Compound  System  Method  Remark  ¹⁷O QCC (C_Q) [MHz]  η<sub>Q</sub>
melt-quenched amorphous InGaZnO<sub>4</sub> (quench rate 3 K/ps)  O atom (bonded to 1 In, 1 Ga and 2 Zn at 1.86 to 2.24 Å), quenched structure 8, no defects  r²SCAN  such values missed their lab check; a learned potential made the glass  2.76  0.81